First-principles data

Q: What does RPBE give for Hf diffusion along the (10-12)[1-210] symmetric tilt grain boundary in hcp Ru (remark: the same calculation in r2SCAN missed its lab check)?
A: The migration barrier of the pair of substitutional Hf and a vacancy on Ru sites (along [1-210]) is 2.25 eV and the migration barrier of the pair of substitutional Hf and a vacancy on Ru sites (along [10-1-1]) is 3.21 eV.